DFT results

formula  case  method  remark  result
NH3 adsorbed at the bare (0001) face of α-Al2O3  coverage 0.73 per nm², intact  r2SCAN+rVV10  -  Q_Bader(adsorbate), net 0.04 e; adsorbate-induced shift of the vacuum level -0.82 eV
Al(CH3)2Cl2 adsorbed on an aluminum-terminated γ-TiAl(110) slab  -  rev-vdW-DF2  some starts fell apart, so it may be short-lived  adsorbate net charge from Bader charge analysis -0.95 e; ΔΦ_ads at an area of 1.37 nm² per adsorbate 0.32 eV; highest unscaled harmonic adsorbate frequency ω_max 3012 cm^-1